{"formula": "GaFeI6", "sg": "Cm", "case": "at 2 gigapascals", "xc": "HSE06+D3", "calculated band gap [eV]": 1.63}
{"formula": "MoNb2O6", "sg": "P-31c", "xc": "r²SCAN", "formation energy [eV per atom]": -2.54}
{"formula": "MgSnP2O8", "sg": "C2/m", "xc": "DD-PBE0", "calculated smallest direct gap [eV]": 6.779}
{"formula": "L10 MnPt", "case": "uniaxial strain ε = +0.75% along [100]", "xc": "HISS", "energy relative to the unstrained cell [meV/atom]": 0.565, "uniaxial stress, positive in tension [GPa]": 1.387}
{"formula": "C6H3I3", "sg": "P212121", "case": "at 6 GPa", "xc": "HSE06+D3", "calculated band gap [eV]": 3.48}
{"formula": "BaCuSO", "sg": "Pmmm", "case": "+1.5% uniaxial strain along [001]", "xc": "vdW-DF3-opt2", "volume [Å³ per atom]": 20.0}
{"formula": "PtMo3S4Te4", "sg": "P2/m", "xc": "SevenNet-l3i5 (machine-learned potential)", "remark": "doubtful: it includes the strain energy of another functional's geometry", "formation energy [eV per atom]": -0.32}
{"formula": "HfTaSnTe6", "sg": "P3m1", "case": "+3% uniaxial strain along [11-20], other dimensions held", "xc": "HSE06+D3(BJ)", "density of states within about 0.2 eV of the Fermi level [states/eV per atom]": 0.246}
{"formula": "CuLi7", "sg": "Cmmm", "xc": "PBEsol", "longest distance from Li to its first shell of neighbours [Å]": 3.351}
{"formula": "WTiK2N4", "sg": "I-4", "xc": "r²SCAN", "elastic Debye temperature [K]": 325.2}
{"formula": "TaCrNi2O6", "sg": "R3", "xc": "DD-RSH-CAM", "largest spin moment on one atom [μB]": 2.636}
{"formula": "CdSe", "sg": "P4_2/mnm", "case": "biaxially strained by +4.5% in the (100) plane", "xc": "PBEsol", "mean in-plane stress, positive in tension [GPa]": 2.608}
{"formula": "MnSc2GeO6", "sg": "R3", "xc": "BEEF-vdW", "largest spin moment on one atom [μB]": 4.428}
{"formula": "CuAgCo2", "sg": "I-4m2", "xc": "HSE06", "remark": "doubtful: it includes the strain energy of another functional's geometry", "energy relative to the P4mm order [meV/atom]": -11.47}
{"formula": "CdBaAsF", "sg": "P4/nmm", "xc": "HSEsol", "calculated band gap [eV]": 1.61}
{"formula": "Mn2VSi", "sg": "P4/mmm", "xc": "PBEsol+DMFT", "calculated band gap [eV]": 0.00}
{"formula": "PtAg3Co3Rh", "sg": "P-4m2", "xc": "PBEsol", "reflectance at 589 nm [%]": 69.93, "refractive index at 589 nm": 2.101, "extinction coefficient at 589 nm": 4.282, "refractive index at 193 nm": 1.145, "extinction coefficient at 193 nm": 1.515}
{"formula": "GeBi2Te4", "sg": "R3m", "case": "R3m order with 30% unlike pairs", "xc": "r²SCAN+rVV10", "density [g/cm³]": 7.266, "mean distance to the nearest neighbour [Å]": 3.023, "lattice constant a [Å]": 4.327, "lattice constant c [Å]": 84.66, "measured": "GeBi2Te4 (hexagonal, R-3m): density = 7.54 g/cm³ (experimental density)"}
{"formula": "triclinic NbS3", "case": "biaxially strained by -1.6% in the (001) plane", "xc": "rev-vdW-DF2", "energy relative to the unstrained cell [meV/atom]": 5.625, "mean in-plane stress, positive in tension [GPa]": -2.820}
{"formula": "Sn2CsBr5", "sg": "I4/mcm", "case": "uniaxially strained by +3% along [110], zero transverse strain", "xc": "r²SCAN", "energy relative to the unstrained cell [meV/atom]": 2.189, "uniaxial stress, positive in tension [GPa]": 0.675}
{"formula": "LiHg2TlO4", "sg": "I-42m", "xc": "SevenNet-0+D3(BJ) (machine-learned potential)", "remark": "doubtful: the cell is unstable against strain in DFT", "elastic constant C44 [GPa]": 19.78, "Poisson's ratio (Hill average)": 0.409, "longitudinal speed of sound in a polycrystal [km/s]": 3.185, "transverse speed of sound in a polycrystal [km/s]": 1.250, "elastic Debye temperature [K]": 168.2}
{"formula": "BAl4PSb4", "sg": "R3m", "xc": "MACE-MPA-0 (machine-learned potential)", "volume [Å³ per atom]": 25.5}
{"formula": "Al2PtEu", "sg": "Cmcm", "xc": "HSE06", "magnetic moment [μB per atom]": 1.80}
{"formula": "HfTiSe2Te2", "sg": "P3m1", "xc": "r²SCAN+D3(BJ)", "volume [Å³ per atom]": 26.2}